Calculated properties

- Ra3BiBO3 in P-421m, (110) surface: r2SCAN+rVV10 surface energy σ 0.5 J/m²
- tetragonal CsRh2P2 in #139, (001) facet: r2SCAN surface energy σ 0.3 J/m²
- tetragonal Cs4LiSiO4 in #82, (100) facet: PBE surface energy σ 0.0 J/m²
- hexagonal NdCuSi in #194, (10-12) facet: r2SCAN surface energy σ 1.2 J/m²
- delafossite AgCoO2 in #166, (01-15) facet, no spin: r2SCAN surface energy σ 1.5 J/m²
- hexagonal Pt5Ga in #193, (10-10) facet: r2SCAN surface energy σ 1.6 J/m²
- LaBSe3 in Pna21, (100) surface, another cut: r2SCAN+rVV10 surface energy σ 0.9 J/m²
- tetragonal CaLa2S3F2 in #139, (001) facet, another cut: r2SCAN (remark: perhaps lowered by a distortion) surface energy σ 0.6 J/m²